DFT results

1. Ti2C (dititanium carbide) (space group P-3m1): WC DOS within ~0.2 eV of E_F 0.800 states/eV per atom, Fermi-surface average of v_F 2.399 10⁵ m/s
2. intermetallic Cr3Co (space group Pm-3n), +1.6% uniaxial strain along [001]: HSEsol DOS within ~0.2 eV of E_F 0.395 states/eV per atom, spin polarization near the Fermi level 43.34 %, maximum spin magnetic moment on a single atom 1.914 μ_B
3. titanium manganese telluride TiMnTe8 (space group P422): mTASK DOS within ~0.2 eV of E_F 0.367 states/eV per atom, maximum spin magnetic moment on a single atom 4.379 μ_B
4. vanadium chromium indium boride VCr2InB4 (space group Pmmm): AM05 DOS within ~0.2 eV of E_F 0.520 states/eV per atom
5. intermetallic Ti3Pd5 (space group P4/mmm), -2.4% uniaxial strain along [100]: WC DOS within ~0.2 eV of E_F 0.736 states/eV per atom
6. A15 PdV3, +1% uniaxial strain along [111]: mBEEF DOS within ~0.2 eV of E_F 1.492 states/eV per atom
7. zirconium niobium gallium carbide ZrNbGaC (space group P-6m2): HSEsol DOS within ~0.2 eV of E_F 0.261 states/eV per atom
8. yttrium silver germanide Y2AgGe6 (space group Amm2): LDA (remark: doubtful: the k-mesh, or the interpolation on it, may be too coarse) DOS within ~0.2 eV of E_F 0.286 states/eV per atom
9. intermetallic Ta4Pd3Au (space group Pm): r²SCAN DOS within ~0.2 eV of E_F 0.643 states/eV per atom
10. Cu2LuGeP (space group I4mm): r²SCAN DOS within ~0.2 eV of E_F 0.427 states/eV per atom
11. ScHfSn (space group P4/nmm): v2-sregTM DOS within ~0.2 eV of E_F 0.635 states/eV per atom
12. Co4Ni3Cu (space group P2/m): r²SCAN DOS within ~0.2 eV of E_F 0.785 states/eV per atom, spin polarization near the Fermi level -66.14 %, maximum spin magnetic moment on a single atom 2.056 μ_B
13. MgCu4Sn-type Ni4LaMg, +1.5% biaxial strain in the (001) plane: PBEsol DOS within ~0.2 eV of E_F 0.985 states/eV per atom, energy relative to the unstrained structure 2.966 meV per atom, avg. in-plane stress (+ = tension) 2.259 GPa
14. AuW4GeC2 (space group P-6m2): LDA DOS within ~0.2 eV of E_F 0.540 states/eV per atom
15. intermetallic Sc2RuPd (space group Fm-3m): LAK DOS within ~0.2 eV of E_F 0.328 states/eV per atom, Fermi-surface average of v_F 4.966 10⁵ m/s
16. PdCoGe2Si2 (space group R-3m): r²SCAN-L DOS within ~0.2 eV of E_F 0.251 states/eV per atom
17. niobium zirconium tungsten carbide NbZrW2C4 (space group P2/m), on the lattice of HfZrW2C4: r²SCAN+SOC DOS within ~0.2 eV of E_F 0.349 states/eV per atom
18. NbAgSi2 (space group P4/nmm): LDA DOS within ~0.2 eV of E_F 0.253 states/eV per atom
19. V2Cu3Pd3 (space group Fmmm): WC DOS within ~0.2 eV of E_F 1.124 states/eV per atom, spin polarization near the Fermi level 91.29 %, maximum spin magnetic moment on a single atom 2.107 μ_B
20. intermetallic Ni2PdIn2 (space group P3m1), on the lattice of Ni2CuIn2: r²SCAN+rVV10 DOS within ~0.2 eV of E_F 0.516 states/eV per atom
21. Al5NAs3Sb (space group Cm): r²SCAN DOS within ~0.2 eV of E_F 0.035 states/eV per atom
22. intermetallic TbRu4Au (space group F-43m), on the lattice of TbMn4Au: PBEsol+SOC DOS within ~0.2 eV of E_F 1.840 states/eV per atom, maximum spin magnetic moment on a single atom 5.876 μ_B, magnitude of the largest atomic orbital magnetic moment 1.077 μ_B
23. Au4Ag3 (space group Immm): HSE06 DOS within ~0.2 eV of E_F 0.206 states/eV per atom
24. intermetallic NiAu3InBi (space group P3m1): PBEsol (remark: doubtful: it relaxed to a cell whose proportions differ from the given one's by over 8%) DOS within ~0.2 eV of E_F 0.379 states/eV per atom
25. ruthenium platinum nickel silicide RuPt4NiSi4 (space group Amm2): LDA (remark: doubtful) DOS within ~0.2 eV of E_F 0.413 states/eV per atom
26. intermetallic Pd3Ga (space group P6_3/mmc): PBEsol DOS within ~0.2 eV of E_F 0.887 states/eV per atom
27. Sn3CdO4 (space group Amm2), on the lattice of Sn3ZnO4: r²SCAN DOS within ~0.2 eV of E_F 0.030 states/eV per atom
28. intermetallic Nb6WPd (space group I4/mmm): HISS DOS within ~0.2 eV of E_F 0.537 states/eV per atom, modulus of rigidity (Hill average) 72.82 GPa, polycrystalline Young's modulus (Hill) 196.2 GPa, c11 321.3 GPa, c12 171.6 GPa, c13 163.2 GPa
29. intermetallic BaZnPb6 (space group P4/mmm): mTASK DOS within ~0.2 eV of E_F 0.361 states/eV per atom
30. indium boride InB2 (space group P6/mmm): WC DOS within ~0.2 eV of E_F 0.275 states/eV per atom, Fermi-surface average of v_F 12.47 10⁵ m/s
31. Rh8Au (space group I4/mmm), -3% biaxial strain in the (001) plane: r²SCAN DOS within ~0.2 eV of E_F 1.490 states/eV per atom, avg. in-plane stress (+ = tension) -13.88 GPa
32. Hf5C4As (space group Immm): PBEsol DOS within ~0.2 eV of E_F 0.179 states/eV per atom, modulus of rigidity (Hill average) 154.3 GPa, polycrystalline Young's modulus (Hill) 372.2 GPa, VRH Poisson's ratio 0.207, aggregate compressional wave velocity V_P 5.804 km s⁻¹, isotropic aggregate V_S 3.529 km s⁻¹